compound, space group, functional, remark, highest Γ-point phonon frequency [cm⁻¹]
Bi4Sb2Te9, C2/m, PET-OMAD-S+D3(BJ) (machine-learned potential), without LO-TO splitting, 151
GaAlNP, R3m, PET-MAD-S 1.6 (machine-learned potential), without LO-TO splitting, 680
ordered HgS0.2Te0.8, Imm2, PET-OMAD-S (machine-learned potential), without LO-TO splitting, 238
WSiC2, Pmn2_1, MACE-MPA-0 (machine-learned potential), without LO-TO splitting, 669
Sc2OSSe, P6_3mc, SevenNet-0 (machine-learned potential), without LO-TO splitting, 372
Cs2Pt3S2Se2, Fmm2, MACE-MPA-0+D3(BJ) (machine-learned potential), without LO-TO splitting, 310
LaCo2Ge, R-3m, SevenNet-0 (machine-learned potential), without LO-TO splitting, 247
intermetallic LiAuSn2, P-3m1, DFT (LDA), without LO-TO splitting, 411